Crystal & Symmetry & System & Method & Result \\
\hline
W5RuIr4 & P4/mmm & (110) surface, 7.8 Å film & DFT-r2SCAN & mean distance to the closest neighbouring atom 2.646 Å; extent of the slab's atomic coordinates along the surface normal 5.875 Å; minimum atomic pair distance r_min 2.589 Å \\
indium gallium nitride InGaN2 & - & slab cut parallel to the (100) plane, ~8 Å slab cut parallel to {11-20} of the hexagonal parent structure, with Sc occupying the outermost In sites & DFT-PBEsol & mean distance to the closest neighbouring atom 1.959 Å; out-of-plane distance between the outermost atoms 6.763 Å; nearest-neighbor distance between a substituted site and the rest of the film 1.995 Å \\
francium sodium bromide Fr2Na3Br5 & C2/m & (100) surface, 13.2 Å thick & DFT-HSE06 & mean distance to the closest neighbouring atom 3.011 Å; extent of the slab's atomic coordinates along the surface normal 11.29 Å; minimum atomic pair distance r_min 2.737 Å \\
intermetallic ScRu2Bi & - & slab cut parallel to the (110) plane, ~9 Å thick, outermost Ru replaced by Cu & DFT-PBEsol & mean distance to the closest neighbouring atom 2.729 Å; out-of-plane distance between the outermost atoms 7.279 Å; nearest-neighbor distance between a substituted site and the rest of the film 2.676 Å \\
intermetallic Li2PtAl (110) & F-43m & 6.4 Å thick & DFT-r2SCAN & mean distance to the closest neighbouring atom 2.527 Å; extent of the slab's atomic coordinates along the surface normal 4.736 Å; minimum atomic pair distance r_min 2.411 Å \\
intermetallic TmTl & - & slab cut parallel to the (110) plane, ~11 Å thick, outermost Tl replaced by Hg & DFT-PBEsol & mean distance to the closest neighbouring atom 3.158 Å; out-of-plane distance between the outermost atoms 7.847 Å; nearest-neighbor distance between a substituted site and the rest of the film 3.105 Å \\
strontium ruthenium phosphide SrRuP & P4/nmm & (100) surface, 10.0 Å thick & DFT-r2SCAN & mean distance to the closest neighbouring atom 2.588 Å; extent of the slab's atomic coordinates along the surface normal 8.148 Å; minimum atomic pair distance r_min 2.276 Å \\
intermetallic Pd2InAl & - & slab cut parallel to the (110) plane, ~9 Å thick, outermost Al replaced by Hf & DFT-PBEsol & mean distance to the closest neighbouring atom 2.642 Å; out-of-plane distance between the outermost atoms 7.172 Å; nearest-neighbor distance between a substituted site and the rest of the film 2.693 Å \\
Zr4CN3 (11-20) & P-3m1 & 8.0 Å thick & DFT-r2SCAN & mean distance to the closest neighbouring atom 2.180 Å; extent of the slab's atomic coordinates along the surface normal 6.396 Å; minimum atomic pair distance r_min 2.082 Å \\
hafnium tantalum tin selenide HfTaSnSe6 & Cm & freestanding sheet, 2 monolayers & r²SCAN+D3(BJ) & mean distance to the closest neighbouring atom 2.624 Å; out-of-plane distance between the outermost atoms 9.401 Å; average layer spacing d_avg 6.176 Å \\
barium scandium arsenide BaScAs & P4/nmm & (101) surface, 7.9 Å thick & DFT-r2SCAN & mean distance to the closest neighbouring atom 2.893 Å; extent of the slab's atomic coordinates along the surface normal 6.674 Å; minimum atomic pair distance r_min 2.650 Å \\
cadmium mercury sulfide CdHgS2 & P-4m2 & (100) surface, 18.6 Å thick & DFT-HSE06 & mean distance to the closest neighbouring atom 2.519 Å; extent of the slab's atomic coordinates along the surface normal 17.03 Å; minimum atomic pair distance r_min 2.459 Å \\